Calculated properties

crystal	symmetry	method	remark	energy of formation [eV per atom]
Ta₂MnVPt₄	Cmmm, #65	DFT (r2SCAN)	-	-0.66
Rh3CuGa2	P-3m1	DFT (r2SCAN)	-	-0.56
cubic boron arsenide	-	PET-OMat-S (machine-learned potential)	-	-0.01
C15 ZrCr2	Fd-3m	DFT (PBEsol)	-	-0.04
ScTiCu4GaAl	P4/mmm	PET-OMAD-S (machine-learned potential)	-	-0.37
Mo₃S₅Se	P3m1, #156	r2SCAN+D3(BJ)	-	-1.01
TiOs₂Pb	Fm3̄m, #225	rSCAN	-	0.11
Sr₃Si₅	P6̄2m, #189	DFT-LDA	-	-0.45
RbLiCd₃O₄	Cm, #8	PBEsol+D3	doubtful: it includes the strain energy of another functional's geometry	-1.27
Na₂PdH₆	Fm3̄m, #225	optB88-vdW	-	-0.21
WPd₄	I4/m, #87	SevenNet-0 (machine-learned potential)	-	-0.10
Hf2Ru	I4/mmm	SCAN	-	-0.55
Sr₂RuZnO₆	I4/m, #87	MACE-MPA-0 (machine-learned potential)	-	-1.99
Sc3IrRh2Ga3	P-62m	hybrid DFT (HSE06)	doubtful: it includes the strain energy of another functional's geometry	-1.00
MoSn₂Se₆	C2/m, #12	r2SCAN+rVV10	-	-0.41
LiZrRhPb	F-43m	RPA@r2SCAN	-	-0.59